Calculated properties

gaseous CI2, name: diiodomethylene by binary-encounter-Bethe (BEB) theory on G0W0 levels//ωB97X-D3(BJ) (remark: not checked against measurements) → rate coefficient for ionization by electron impact (Maxwell–Boltzmann distribution, k_BT_e = 2 eV) 7.4e-16 m³/s, rate coefficient for ionization by electron impact (Maxwell–Boltzmann distribution, k_BT_e = 3 eV) 5.1e-15 m³/s, rate coefficient for ionization by electron impact (Maxwell–Boltzmann distribution, k_BT_e = 5 eV) 2.7e-14 m³/s, rate coefficient for ionization by electron impact (Maxwell–Boltzmann distribution, k_BT_e = 10 eV) 1.2e-13 m³/s
gaseous AlCpCl2, name: dichloro(cyclopentadienyl)aluminium by binary-encounter-Bethe (BEB) theory on G0W0 levels//ωB97X-D3(BJ) (remark: not checked against measurements) → rate coefficient for ionization by electron impact (Maxwell–Boltzmann distribution, k_BT_e = 2 eV) 5.3e-16 m³/s, rate coefficient for ionization by electron impact (Maxwell–Boltzmann distribution, k_BT_e = 3 eV) 4.5e-15 m³/s, rate coefficient for ionization by electron impact (Maxwell–Boltzmann distribution, k_BT_e = 5 eV) 2.9e-14 m³/s, rate coefficient for ionization by electron impact (Maxwell–Boltzmann distribution, k_BT_e = 10 eV) 1.5e-13 m³/s
gaseous ZnH, name: zinc monohydride by binary-encounter-Bethe (BEB) theory on G0W0 levels//ωB97X-D3(BJ) (remark: not checked against measurements) → rate coefficient for ionization by electron impact (Maxwell–Boltzmann distribution, k_BT_e = 2 eV) 4e-16 m³/s, rate coefficient for ionization by electron impact (Maxwell–Boltzmann distribution, k_BT_e = 3 eV) 2.1e-15 m³/s, rate coefficient for ionization by electron impact (Maxwell–Boltzmann distribution, k_BT_e = 5 eV) 9.6e-15 m³/s, rate coefficient for ionization by electron impact (Maxwell–Boltzmann distribution, k_BT_e = 10 eV) 3.7e-14 m³/s
gaseous CoO(OH)2, name: dihydroxooxocobalt by binary-encounter-Bethe (BEB) theory on G0W0 levels//ωB97X-D3(BJ) (remark: not checked against measurements) → rate coefficient for ionization by electron impact (Maxwell–Boltzmann distribution, k_BT_e = 2 eV) 1e-16 m³/s, rate coefficient for ionization by electron impact (Maxwell–Boltzmann distribution, k_BT_e = 3 eV) 1.1e-15 m³/s, rate coefficient for ionization by electron impact (Maxwell–Boltzmann distribution, k_BT_e = 5 eV) 8.2e-15 m³/s, rate coefficient for ionization by electron impact (Maxwell–Boltzmann distribution, k_BT_e = 10 eV) 4.9e-14 m³/s
gaseous SbMe2(tBu), name: (tert-butyl)dimethylantimony by binary-encounter-Bethe (BEB) theory on Hartree-Fock orbitals with an ωB97M-V threshold (remark: not checked against measurements) → rate coefficient for ionization by electron impact (Maxwell–Boltzmann distribution, k_BT_e = 2 eV) 8.8e-16 m³/s, rate coefficient for ionization by electron impact (Maxwell–Boltzmann distribution, k_BT_e = 3 eV) 5.7e-15 m³/s, rate coefficient for ionization by electron impact (Maxwell–Boltzmann distribution, k_BT_e = 5 eV) 3.2e-14 m³/s, rate coefficient for ionization by electron impact (Maxwell–Boltzmann distribution, k_BT_e = 10 eV) 1.6e-13 m³/s
gaseous Ni(EtCp)H, name: (ethylcyclopentadienyl)hydridonickel by binary-encounter-Bethe (BEB) theory on G0W0 levels//ωB97X-D3(BJ) (remark: not checked against measurements) → rate coefficient for ionization by electron impact (Maxwell–Boltzmann distribution, k_BT_e = 2 eV) 6.8e-16 m³/s, rate coefficient for ionization by electron impact (Maxwell–Boltzmann distribution, k_BT_e = 3 eV) 4.8e-15 m³/s, rate coefficient for ionization by electron impact (Maxwell–Boltzmann distribution, k_BT_e = 5 eV) 2.8e-14 m³/s, rate coefficient for ionization by electron impact (Maxwell–Boltzmann distribution, k_BT_e = 10 eV) 1.4e-13 m³/s
gaseous In(vinyl)3, name: trivinylindium by binary-encounter-Bethe (BEB) theory on G0W0 levels//ωB97X-D3(BJ) (remark: not checked against measurements) → rate coefficient for ionization by electron impact (Maxwell–Boltzmann distribution, k_BT_e = 2 eV) 7e-16 m³/s, rate coefficient for ionization by electron impact (Maxwell–Boltzmann distribution, k_BT_e = 3 eV) 5.2e-15 m³/s, rate coefficient for ionization by electron impact (Maxwell–Boltzmann distribution, k_BT_e = 5 eV) 3.1e-14 m³/s, rate coefficient for ionization by electron impact (Maxwell–Boltzmann distribution, k_BT_e = 10 eV) 1.5e-13 m³/s
gaseous Mo(acac)3, name: tris(acetylacetonato)molybdenum by binary-encounter-Bethe (BEB) theory on G0W0 levels//ωB97X-D3(BJ) (remark: not checked against measurements) → rate coefficient for ionization by electron impact (Maxwell–Boltzmann distribution, k_BT_e = 2 eV) 2.5e-15 m³/s, rate coefficient for ionization by electron impact (Maxwell–Boltzmann distribution, k_BT_e = 3 eV) 1.5e-14 m³/s, rate coefficient for ionization by electron impact (Maxwell–Boltzmann distribution, k_BT_e = 5 eV) 8.2e-14 m³/s, rate coefficient for ionization by electron impact (Maxwell–Boltzmann distribution, k_BT_e = 10 eV) 3.9e-13 m³/s
gaseous Co(MeCp)(CO), name: carbonyl(methylcyclopentadienyl)cobalt by binary-encounter-Bethe (BEB) theory on Hartree-Fock orbitals with an ωB97M-V threshold (remark: not checked against measurements) → rate coefficient for ionization by electron impact (Maxwell–Boltzmann distribution, k_BT_e = 2 eV) 8.8e-16 m³/s, rate coefficient for ionization by electron impact (Maxwell–Boltzmann distribution, k_BT_e = 3 eV) 5.1e-15 m³/s
gaseous Rh(CNMe), name: (methyl isocyanide)rhodium by binary-encounter-Bethe (BEB) theory on G0W0 levels//ωB97X-D3(BJ) (remark: not checked against measurements) → rate coefficient for ionization by electron impact (Maxwell–Boltzmann distribution, k_BT_e = 2 eV) 2e-15 m³/s, rate coefficient for ionization by electron impact (Maxwell–Boltzmann distribution, k_BT_e = 3 eV) 9.3e-15 m³/s, rate coefficient for ionization by electron impact (Maxwell–Boltzmann distribution, k_BT_e = 5 eV) 3.8e-14 m³/s, rate coefficient for ionization by electron impact (Maxwell–Boltzmann distribution, k_BT_e = 10 eV) 1.4e-13 m³/s
gaseous SiCl3(NiPr2), name: trichloro(diisopropylamino)silane by binary-encounter-Bethe (BEB) theory on G0W0 levels//ωB97X-D3(BJ) (remark: not checked against measurements) → rate coefficient for ionization by electron impact (Maxwell–Boltzmann distribution, k_BT_e = 2 eV) 5.7e-16 m³/s, rate coefficient for ionization by electron impact (Maxwell–Boltzmann distribution, k_BT_e = 3 eV) 5.3e-15 m³/s, rate coefficient for ionization by electron impact (Maxwell–Boltzmann distribution, k_BT_e = 5 eV) 3.9e-14 m³/s, rate coefficient for ionization by electron impact (Maxwell–Boltzmann distribution, k_BT_e = 10 eV) 2.2e-13 m³/s
gaseous TiCpF3, name: (cyclopentadienyl)trifluorotitanium by binary-encounter-Bethe (BEB) theory on G0W0 levels//ωB97X-D3(BJ) (remark: not checked against measurements) → rate coefficient for ionization by electron impact (Maxwell–Boltzmann distribution, k_BT_e = 2 eV) 2.5e-16 m³/s, rate coefficient for ionization by electron impact (Maxwell–Boltzmann distribution, k_BT_e = 3 eV) 2.3e-15 m³/s, rate coefficient for ionization by electron impact (Maxwell–Boltzmann distribution, k_BT_e = 5 eV) 1.7e-14 m³/s, rate coefficient for ionization by electron impact (Maxwell–Boltzmann distribution, k_BT_e = 10 eV) 1e-13 m³/s
gaseous PMe2(NEtMe), name: (ethylmethylamino)dimethylphosphine by binary-encounter-Bethe (BEB) theory on G0W0 levels//ωB97X-D3(BJ) (remark: not checked against measurements) → rate coefficient for ionization by electron impact (Maxwell–Boltzmann distribution, k_BT_e = 2 eV) 7.7e-16 m³/s, rate coefficient for ionization by electron impact (Maxwell–Boltzmann distribution, k_BT_e = 3 eV) 5.3e-15 m³/s, rate coefficient for ionization by electron impact (Maxwell–Boltzmann distribution, k_BT_e = 5 eV) 3.2e-14 m³/s, rate coefficient for ionization by electron impact (Maxwell–Boltzmann distribution, k_BT_e = 10 eV) 1.6e-13 m³/s
gaseous Ge(SMe)4, name: tetrakis(methanethiolato)germane by binary-encounter-Bethe (BEB) theory on Hartree-Fock orbitals with an ωB97M-V threshold (remark: not checked against measurements) → rate coefficient for ionization by electron impact (Maxwell–Boltzmann distribution, k_BT_e = 2 eV) 1.4e-15 m³/s, rate coefficient for ionization by electron impact (Maxwell–Boltzmann distribution, k_BT_e = 3 eV) 9.3e-15 m³/s
gaseous CoCp(NCMe), name: (acetonitrile)(cyclopentadienyl)cobalt by binary-encounter-Bethe (BEB) theory on Hartree-Fock orbitals with an ωB97M-V threshold (remark: not checked against measurements; a ground state's spin is unsure) → rate coefficient for ionization by electron impact (Maxwell–Boltzmann distribution, k_BT_e = 2 eV) 9e-16 m³/s, rate coefficient for ionization by electron impact (Maxwell–Boltzmann distribution, k_BT_e = 3 eV) 5.2e-15 m³/s, rate coefficient for ionization by electron impact (Maxwell–Boltzmann distribution, k_BT_e = 5 eV) 2.7e-14 m³/s, rate coefficient for ionization by electron impact (Maxwell–Boltzmann distribution, k_BT_e = 10 eV) 1.3e-13 m³/s
gaseous WO2(NEtMe)2, name: bis(ethylmethylamido)dioxotungsten by binary-encounter-Bethe (BEB) theory on G0W0 levels//ωB97X-D3(BJ) (remark: not checked against measurements) → rate coefficient for ionization by electron impact (Maxwell–Boltzmann distribution, k_BT_e = 2 eV) 6.7e-16 m³/s, rate coefficient for ionization by electron impact (Maxwell–Boltzmann distribution, k_BT_e = 3 eV) 5.5e-15 m³/s, rate coefficient for ionization by electron impact (Maxwell–Boltzmann distribution, k_BT_e = 5 eV) 3.7e-14 m³/s, rate coefficient for ionization by electron impact (Maxwell–Boltzmann distribution, k_BT_e = 10 eV) 2e-13 m³/s
gaseous AgMe, name: methylsilver by binary-encounter-Bethe (BEB) theory on G0W0 levels//ωB97X-D3(BJ) (remark: not checked against measurements) → rate coefficient for ionization by electron impact (Maxwell–Boltzmann distribution, k_BT_e = 2 eV) 4.6e-16 m³/s, rate coefficient for ionization by electron impact (Maxwell–Boltzmann distribution, k_BT_e = 3 eV) 3e-15 m³/s, rate coefficient for ionization by electron impact (Maxwell–Boltzmann distribution, k_BT_e = 5 eV) 1.6e-14 m³/s, rate coefficient for ionization by electron impact (Maxwell–Boltzmann distribution, k_BT_e = 10 eV) 7.5e-14 m³/s
gaseous TeO(OH)2, name: dihydroxooxotellurium by binary-encounter-Bethe (BEB) theory on G0W0 levels//ωB97X-D3(BJ) (remark: not checked against measurements) → rate coefficient for ionization by electron impact (Maxwell–Boltzmann distribution, k_BT_e = 2 eV) 1.6e-16 m³/s, rate coefficient for ionization by electron impact (Maxwell–Boltzmann distribution, k_BT_e = 3 eV) 1.5e-15 m³/s, rate coefficient for ionization by electron impact (Maxwell–Boltzmann distribution, k_BT_e = 5 eV) 1.1e-14 m³/s, rate coefficient for ionization by electron impact (Maxwell–Boltzmann distribution, k_BT_e = 10 eV) 6.1e-14 m³/s
gaseous Ta(vinyl)F4, name: tetrafluoro(vinyl)tantalum by binary-encounter-Bethe (BEB) theory on G0W0 levels//ωB97X-D3(BJ) (remark: not checked against measurements) → rate coefficient for ionization by electron impact (Maxwell–Boltzmann distribution, k_BT_e = 2 eV) 1.1e-16 m³/s, rate coefficient for ionization by electron impact (Maxwell–Boltzmann distribution, k_BT_e = 3 eV) 1.2e-15 m³/s, rate coefficient for ionization by electron impact (Maxwell–Boltzmann distribution, k_BT_e = 5 eV) 1.1e-14 m³/s, rate coefficient for ionization by electron impact (Maxwell–Boltzmann distribution, k_BT_e = 10 eV) 6.9e-14 m³/s
gaseous SnCl2(NH2)2, name: diamidodichlorotin by binary-encounter-Bethe (BEB) theory on G0W0 levels//ωB97X-D3(BJ) (remark: not checked against measurements) → rate coefficient for ionization by electron impact (Maxwell–Boltzmann distribution, k_BT_e = 2 eV) 3.2e-16 m³/s, rate coefficient for ionization by electron impact (Maxwell–Boltzmann distribution, k_BT_e = 3 eV) 3e-15 m³/s, rate coefficient for ionization by electron impact (Maxwell–Boltzmann distribution, k_BT_e = 5 eV) 2.1e-14 m³/s, rate coefficient for ionization by electron impact (Maxwell–Boltzmann distribution, k_BT_e = 10 eV) 1.1e-13 m³/s
gaseous NiCl2(py), name: dichloro(pyridine)nickel by binary-encounter-Bethe (BEB) theory on G0W0 levels//ωB97X-D3(BJ) (remark: not checked against measurements) → rate coefficient for ionization by electron impact (Maxwell–Boltzmann distribution, k_BT_e = 2 eV) 4.9e-16 m³/s, rate coefficient for ionization by electron impact (Maxwell–Boltzmann distribution, k_BT_e = 3 eV) 4.2e-15 m³/s, rate coefficient for ionization by electron impact (Maxwell–Boltzmann distribution, k_BT_e = 5 eV) 2.8e-14 m³/s, rate coefficient for ionization by electron impact (Maxwell–Boltzmann distribution, k_BT_e = 10 eV) 1.5e-13 m³/s
gaseous TiPh(OMe)3, name: trimethoxo(phenyl)titanium by binary-encounter-Bethe (BEB) theory on G0W0 levels//ωB97X-D3(BJ) (remark: not checked against measurements) → rate coefficient for ionization by electron impact (Maxwell–Boltzmann distribution, k_BT_e = 2 eV) 1.1e-15 m³/s, rate coefficient for ionization by electron impact (Maxwell–Boltzmann distribution, k_BT_e = 3 eV) 8e-15 m³/s, rate coefficient for ionization by electron impact (Maxwell–Boltzmann distribution, k_BT_e = 5 eV) 4.8e-14 m³/s, rate coefficient for ionization by electron impact (Maxwell–Boltzmann distribution, k_BT_e = 10 eV) 2.4e-13 m³/s
gaseous TiCl3(NHMe), name: trichloro(methylamido)titanium by binary-encounter-Bethe (BEB) theory on G0W0 levels//ωB97X-D3(BJ) (remark: not checked against measurements) → rate coefficient for ionization by electron impact (Maxwell–Boltzmann distribution, k_BT_e = 2 eV) 3.6e-16 m³/s, rate coefficient for ionization by electron impact (Maxwell–Boltzmann distribution, k_BT_e = 3 eV) 3.5e-15 m³/s, rate coefficient for ionization by electron impact (Maxwell–Boltzmann distribution, k_BT_e = 5 eV) 2.5e-14 m³/s, rate coefficient for ionization by electron impact (Maxwell–Boltzmann distribution, k_BT_e = 10 eV) 1.3e-13 m³/s
gaseous SbHF, name: fluorohydridoantimony by binary-encounter-Bethe (BEB) theory on G0W0 levels//ωB97X-D3(BJ) (remark: not checked against measurements) → rate coefficient for ionization by electron impact (Maxwell–Boltzmann distribution, k_BT_e = 2 eV) 2.6e-16 m³/s, rate coefficient for ionization by electron impact (Maxwell–Boltzmann distribution, k_BT_e = 3 eV) 1.8e-15 m³/s, rate coefficient for ionization by electron impact (Maxwell–Boltzmann distribution, k_BT_e = 5 eV) 1e-14 m³/s, rate coefficient for ionization by electron impact (Maxwell–Boltzmann distribution, k_BT_e = 10 eV) 4.6e-14 m³/s